Calculated properties

Q: What does PET-MAD-S 1.6 (machine-learned potential) give for the (101) surface plane of La<sub>2</sub>SbO<sub>2</sub> (I4/mmm) (film 7.7 angstroms in thickness) (remark: doubtful: the cells may differ in a second way, such as a distortion that only some of them made, so their differences needn't come from the stated change)?
A: The surface energy per unit area is 0.7 J m-2.

Q: What does r²SCAN+rVV10 give for Hf on the Ti site in Al<sub>2</sub>Co<sub>2</sub>RhIrTi<sub>2</sub> (P-4m2) (1-in-8 replacement) (remark: doubtful: it includes the strain energy of another functional's geometry)?
A: The substitutional energy is 0.2 eV.